Formula, Symmetry, Case, Functional, Remark, Result
CuHgInTe3, "Cm, No. 8", "(010) face, slab thickness = 6.7 Å", PBEsol, -, ionization energy 4.72 eV
MgNZr2, "R3m, No. 160", "(11-20) face, slab thickness = 8.2 Å", r²SCAN, -, surface energy 1.69 J/m²
KAgZrF6, P312, "neutral Ag interstitial, 27-atom cell", HSE06, -, largest shift of a host atom 1.690 Å
Li3Tl, "Fm-3m, No. 225", "point defect Ge_Tl, 1 in every 8 substituted", r2SCAN+SOC, -, density of states within about 0.4 eV of the Fermi level 0.358 states/eV per atom
La3NiPt2Sn3, "P-62m, No. 189", -, PET-OMat-S (machine-learned potential), -, formation energy -0.96 eV per atom
Au2SnSr3, "P4/mmm, No. 123", -, SOGGA, -, density of states within about 0.2 eV of the Fermi level 0.550 states/eV per atom
Ac2BrH2P, "P-3m1, No. 164", "point defect Te_Br, 1 in every 4 substituted", r²SCAN, -, lattice constant a 4.321 Å; lattice constant c 8.447 Å; mean distance from the doped site to its 12 nearest neighbours 3.376 Å; change in volume per atom 0.943 %
Te2Ti, "R-3m, No. 166", -, HSE06+D3(BJ), -, density of states within about 0.4 eV of the Fermi level 0.301 states/eV per atom
Al8HfSc3, "P3m1, No. 156", "point defect C_i⁰, 36 atoms per supercell", LDA, -, density of states within about 0.4 eV of the Fermi level 0.497 states/eV per atom
ordered MgSe0.5Te0.5, "R-3m, No. 166", "(10-10) face, slab thickness = 10.4 Å", PBEsol, -, surface energy 0.78 J/m²
Sb2Se, "P-3m1, No. 164", "point defect Va_Se⁰ (6-fold site), 36-atom cell, Se-rich growth conditions", vdW-DF2, doubtful: it includes the strain energy of another functional's geometry, formation energy 1.48 eV
B4CrW3, "Imm2, No. 44", "(010) face, slab thickness = 7.7 Å", PBEsol, -, magnetic moment 0.06 μB per atom
Co4NiSi10, "I4/mmm, No. 139", -, SevenNet-l3i5 (machine-learned potential), -, shear modulus (Hill average) 35.82 GPa; Young's modulus (Hill average) 100.7 GPa; elastic constant C11 237.2 GPa; elastic constant C12 130.0 GPa; elastic constant C13 164.4 GPa; elastic constant C33 201.7 GPa
LiSe4TiV, "Cm, No. 8", "(010) face, slab thickness = 6.9 Å", HSE06, -, electron affinity 4.66 eV
Hg2Se2Te3Zn3, "R3m, No. 160", -, r²SCAN, -, calculated band gap 0.32 eV
SrRh2O6, P-31m, "(11-20) surface, 5.2 Å film", PBEsol, -, calculated smallest direct gap 0.392 eV
PdGaAl, I4mm, "(100) surface, 5.0 Å film", SevenNet-l3i5 (machine-learned potential), -, surface energy 1.12 J/m²
Sc2Au3In, P-3m1, -, r²SCAN, -, formation energy -0.77 eV per atom
Al2CO, "I-42d, No. 122", "(110) face, slab thickness = 7.8 Å", rVV10, doubtful: it includes the strain energy of another functional's geometry, surface energy 2.10 J/m²
AgGaMg2Te4, "I-42m, No. 121", "point defect Al_Ga, 1 in every 4 substituted", LDA, doubtful: it includes the strain energy of another functional's geometry, substitution energy -0.41 eV
IrPtSi, F-43m, "(110) surface, 8.0 Å film", HISS+SOC, -, work function 5.20 eV
Al6TiW, "C2/m, No. 12", "point defect N_i⁰, 24 atoms per supercell", rev-vdW-DF2, -, density of states within about 0.4 eV of the Fermi level 0.341 states/eV per atom
CN4NbZr4, "R-3m, No. 166", "point defect C_N⁰ (next to 6 Zr), 30-site supercell, all Δμ = 0 relative to the elemental phases", r2SCAN+SOC, doubtful: it includes the strain energy of another functional's geometry, formation energy 1.62 eV
IMgSbSe2, "C2/m, No. 12", "(010) face, slab thickness = 6.1 Å", LDA, -, calculated smallest direct gap 0.499 eV
AgAuCa6, "I4/mmm, No. 139", "(100) face, slab thickness = 13.0 Å", r2SCAN+D3(BJ)-ATM, -, surface energy 0.64 J/m²
TaTi5, "P-62m, No. 189", "(10-10) face, slab thickness = 17.4 Å", HSE06, -, calculated band gap 0.00 eV
Ba2PdPt3Zn4, "P-4m2, No. 115", -, PBEsol, -, density of states within about 0.4 eV of the Fermi level 0.342 states/eV per atom
LaRu2Si2Y, "P4mm, No. 99", -, HSE06, -, density of states within about 0.4 eV of the Fermi level 0.480 states/eV per atom; shear modulus (Hill average) 55.68 GPa; Young's modulus (Hill average) 137.9 GPa; elastic constant C11 222.6 GPa; elastic constant C12 69.34 GPa; elastic constant C13 52.87 GPa
GaMn2Mo, "Fm-3m, No. 225", "(110) face, slab thickness = 6.2 Å", PBEsol, -, density of states within about 0.2 eV of the Fermi level 0.942 states/eV per atom; spin polarisation near the Fermi level -17.51 %; largest spin moment on one atom 2.270 μB
AlGaIn2P4, "Pc, No. 7", "point defect Va_P⁰ (next to 1 Ga and 3 In), 32-site supercell, all Δμ = 0 relative to the elemental phases", HSE06, -, formation energy 2.61 eV
BeTe2Zn, "I-42d, No. 122", -, PBEsol, -, volume 24.8 Å³ per atom
CsHgRbTe, "P4_222, No. 93", -, WC, doubtful: it includes the strain energy of another functional's geometry, formation energy -0.71 eV per atom